HSE06 gives monoclinic HfS4Sr in P2_1, No. 4 a calculated energy gap of 1.90 eV.
r2SCAN predicts that orthorhombic Fe5Ga6Pd in Immm, No. 71 (no spin) has a calculated energy gap of 0.00 eV.
Experiment gives AgInSe2 (I-42d) a band gap of 1.18 eV. HSE06 predicts that rhombohedral AgInSe2 in R-3m, No. 166 has a calculated energy gap of 0.09 eV.
r2SCAN predicts that hexagonal CoGe2Mn2 in P-6m2, No. 187 has a calculated energy gap of 0.00 eV.
r2SCAN gives Ca2Fe2(CO3)5 in P1 a calculated energy gap of 1.80 eV.
r2SCAN+rVV10 predicts that monoclinic Se7Sn in C2, No. 5 has a calculated energy gap of 1.35 eV.
r2SCAN+rVV10 gives hexagonal InSc3Se6 in P-6m2, No. 187 a calculated energy gap of 0.35 eV.
HSE06 gives tetragonal HgNa2O2 in I4/mmm, No. 139 a calculated energy gap of 2.95 eV.